Simulation summary

triclinic AgV$_{2}$O$_{6}$ (space group P$\bar{1}$, triclinic)
functional: r²SCAN
elastic constant C$_{45}$: -1.2 GPa
elastic constant C$_{46}$: -1.1 GPa
elastic constant C$_{56}$: -2.6 GPa

orthorhombic Y$_{3}$AlN (space group Cmcm, orthorhombic)
functional: r²SCAN
elastic constant C$_{44}$: 65.8 GPa
elastic constant C$_{55}$: 58.5 GPa
elastic constant C$_{66}$: 58.1 GPa

Mg2Pd21P6 (space group Fm-3m)
functional: r²SCAN
elastic constant C$_{11}$: 233 GPa
elastic constant C$_{12}$: 136 GPa
elastic constant C$_{44}$: 41.5 GPa

tetragonal TiRh$_{5}$Ga$_{4}$ (space group P4/mmm, tetragonal)
functional: r²SCAN
elastic constant C$_{11}$: 340 GPa
elastic constant C$_{12}$: 125 GPa
elastic constant C$_{13}$: 166 GPa
elastic constant C$_{33}$: 304 GPa
elastic constant C$_{44}$: 85.5 GPa
elastic constant C$_{66}$: 79.0 GPa

orthorhombic Ba$_{3}$In$_{11}$ (space group Immm, orthorhombic)
functional: r²SCAN
elastic constant C$_{11}$: 62.1 GPa
elastic constant C$_{12}$: 32.1 GPa
elastic constant C$_{13}$: 25.3 GPa
elastic constant C$_{22}$: 51.7 GPa
elastic constant C$_{23}$: 26.9 GPa
elastic constant C$_{33}$: 55.4 GPa

monoclinic La$_{3}$PN (space group P2$_{1}$/m, monoclinic)
functional: r2SCAN+rVV10
elastic constant C$_{44}$: 22.4 GPa
elastic constant C$_{55}$: 31.0 GPa
elastic constant C$_{66}$: 13.1 GPa
elastic constant C$_{15}$: -6.2 GPa
elastic constant C$_{25}$: -9.8 GPa
elastic constant C$_{35}$: -8.2 GPa

orthorhombic MgPtSe$_{2}$ (space group Immm, orthorhombic)
functional: r2SCAN+rVV10
elastic constant C$_{11}$: 171 GPa
elastic constant C$_{12}$: 16.3 GPa
elastic constant C$_{13}$: 19.1 GPa
elastic constant C$_{22}$: 112 GPa
elastic constant C$_{23}$: 10.0 GPa
elastic constant C$_{33}$: 31.1 GPa

tetragonal La$_{2}$Rh$_{3}$PtGe$_{4}$ (space group P$\bar{4}$m2, tetragonal)
functional: r²SCAN
elastic constant C$_{11}$: 199 GPa
elastic constant C$_{12}$: 89.7 GPa
elastic constant C$_{13}$: 125 GPa
elastic constant C$_{33}$: 194 GPa
elastic constant C$_{44}$: 63.8 GPa
elastic constant C$_{66}$: 17.1 GPa

monoclinic Sr$_{2}$Pt$_{2}$Al$_{3}$ (space group C2/m, monoclinic)
functional: r²SCAN
elastic constant C$_{11}$: 106 GPa
elastic constant C$_{12}$: 42.5 GPa
elastic constant C$_{13}$: 33.9 GPa
elastic constant C$_{22}$: 152 GPa
elastic constant C$_{23}$: 63.8 GPa
elastic constant C$_{33}$: 159 GPa

Fe5CoAl6 (space group P2/m)
functional: r²SCAN
elastic constant C$_{11}$: 262 GPa
elastic constant C$_{12}$: 97.4 GPa
elastic constant C$_{13}$: 29.1 GPa
elastic constant C$_{22}$: 143 GPa
elastic constant C$_{23}$: 96.2 GPa
elastic constant C$_{33}$: 266 GPa

monoclinic AgZn$_{6}$Al$_{2}$ (space group C2/m, monoclinic)
functional: r²SCAN
elastic constant C$_{44}$: 65.2 GPa
elastic constant C$_{55}$: 43.6 GPa
elastic constant C$_{66}$: 42.7 GPa
elastic constant C$_{15}$: 25.3 GPa
elastic constant C$_{25}$: -3.7 GPa
elastic constant C$_{35}$: 35.4 GPa

orthorhombic La$_{2}$PdSi (space group Amm2, orthorhombic)
functional: r²SCAN
elastic constant C$_{11}$: 94.3 GPa
elastic constant C$_{12}$: 49.3 GPa
elastic constant C$_{13}$: 41.7 GPa
elastic constant C$_{22}$: 105 GPa
elastic constant C$_{23}$: 55.6 GPa
elastic constant C$_{33}$: 57.6 GPa

cubic Mn$_{2}$Ir$_{6}$B (space group Fm$\bar{3}$m, cubic)
functional: r²SCAN
elastic constant C$_{11}$: 438 GPa
elastic constant C$_{12}$: 186 GPa
elastic constant C$_{44}$: 126 GPa

orthorhombic La$_{3}$Au$_{2}$N (space group Cmcm, orthorhombic)
functional: r²SCAN
elastic constant C$_{44}$: 4.1 GPa
elastic constant C$_{55}$: 19.0 GPa
elastic constant C$_{66}$: 23.0 GPa

triclinic C$_{14}$H$_{20}$O$_{4}$ (space group P$\bar{1}$, triclinic)
functional: r2SCAN+rVV10
elastic constant C$_{44}$: 4.3 GPa
elastic constant C$_{55}$: 3.6 GPa
elastic constant C$_{66}$: 9.0 GPa
elastic constant C$_{14}$: -1.0 GPa
elastic constant C$_{15}$: -0.7 GPa
elastic constant C$_{16}$: -1.1 GPa

monoclinic Cr$_{4}$OF$_{11}$ (space group P2, monoclinic)
functional: r2SCAN+U
elastic constant C$_{11}$: 138 GPa
elastic constant C$_{12}$: 61.0 GPa
elastic constant C$_{13}$: -3.7 GPa
elastic constant C$_{22}$: 101 GPa
elastic constant C$_{23}$: -27.1 GPa
elastic constant C$_{33}$: 202 GPa